| formula | symmetry | theory | result |
|---|---|---|---|
| Zr2Cu3Ga | Fmmm | r2SCAN meta-GGA | Ga 4p electron count per atom (filled states) 2.7; occupied Ga 4p band center relative to the Fermi level -2.76 eV |
| NaLi2AlH6 | R3 | r2SCAN meta-GGA | Al 3p electron count per atom (filled states) 2.1; occupied Al 3p band center relative to the valence band maximum -2.75 eV; H 1s electron count per atom (filled states) 1.4; occupied H 1s band center relative to the valence band maximum -1.90 eV |
| C4H12FNO4Os | Aem2 | r2SCAN+rVV10 | C 2p electron count per atom (filled states) 3.2; occupied C 2p band center relative to the valence band maximum -3.56 eV; O 2p electron count per atom (filled states) 4.6; occupied O 2p band center relative to the valence band maximum -2.16 eV; F 2p electron count per atom (filled states) 5.7; occupied F 2p band center relative to the valence band maximum -0.83 eV |
| Ti2TaNb2B6 | Cmmm | r2SCAN meta-GGA | Ti 3d electron count per atom (filled states) 2.9; occupied Ti 3d band center relative to the Fermi level -2.16 eV; Ta 5d electron count per atom (filled states) 3.9; occupied Ta 5d band center relative to the Fermi level -4.21 eV; Nb 4d electron count per atom (filled states) 4.1; occupied Nb 4d band center relative to the Fermi level -2.69 eV |
| Sc2IrPt3Ge4 | P-4m2 | r2SCAN meta-GGA | Ge 4s electron count per atom (filled states) 1.4; occupied Ge 4s band center relative to the Fermi level -9.53 eV; Ge 4p electron count per atom (filled states) 2.9; occupied Ge 4p band center relative to the Fermi level -4.35 eV |
| HfCrGe | Pnma | r2SCAN meta-GGA | Ge 4p electron count per atom (filled states) 3.2; occupied Ge 4p band center relative to the Fermi level -3.36 eV |
| Ca4Pd3Sb8 | P-4m2 | r2SCAN+rVV10 | Pd 4d electron count per atom (filled states) 9.4; occupied Pd 4d band center relative to the Fermi level -3.55 eV; Sb 5s electron count per atom (filled states) 1.8; occupied Sb 5s band center relative to the Fermi level -9.18 eV; Sb 5p electron count per atom (filled states) 3.7; occupied Sb 5p band center relative to the Fermi level -2.57 eV |
| Hf2CoNi | P4/mmm | r2SCAN meta-GGA | Hf 5d electron count per atom (filled states) 3.2; occupied Hf 5d band center relative to the Fermi level -2.69 eV; Co 3d electron count per atom (filled states) 7.8; occupied Co 3d band center relative to the Fermi level -2.56 eV; Ni 3d electron count per atom (filled states) 8.8; occupied Ni 3d band center relative to the Fermi level -2.46 eV |